Calculated properties

* an O vacancy near the interface of amorphous Al2O3 on bixbyite In2O3(001), 2.4 Å into the bixbyite In2O3 from interface 1, at a site bonded to 4 In: HSE (remark: one site in one model; one charge is only metastable; this method missed its lab check; includes rebonding) vertical level above valence band of bixbyite In2O3 (charge +1 to 0) 3.20 eV, E_relax after vertical transition (+1 → 0) 0.52 eV, vertical level above valence band of bixbyite In2O3 (charge 0 to +1) 1.19 eV, E_relax after vertical transition (0 → +1) 1.49 eV, mass-weighted displacement ΔQ between charge states +1 and 0 8.7 amu^½ Å